1. aqueous Si(OH)3-F + OH⁻ reaction (Si-F bond broken), +1 explicit H2O, [etchant] = 1 M, associative route: DLPNO-CCSD(T)/CBS//B3LYP-D4 plus ωB97M-V/SMD solvation (remark: this method missed its lab check; the change with temperature is unreliable; with so few waters the barrier may be far off) log10 of the Eyring rate constant per bond (s⁻¹) at 80 °C and 1 M etchant 5.5
2. unsupported 6-cation-layer Hf0.5Zr0.5O2 (101) slab cleaved from the tetragonal P42/nmc phase, Miller indices referred to a 3.6 × 3.6 × 5.2 Å cell, Hf and Zr alternating plane by plane, unpassivated, 2 Sc on Hf sites and 1 O vacancy per 45 Å² surface cell, dopants in the central layers: PBEsol on r2SCAN+rVV10 geometries (remark: not checked against measurements; the doped film is only metastable; includes a rearrangement of a face) E_sol, Sc from bixbyite Sc2O3, monoclinic HfO2 given off 0.349 eV per Sc, doping-induced change in vacuum-level offset (absolute value) 0.31 eV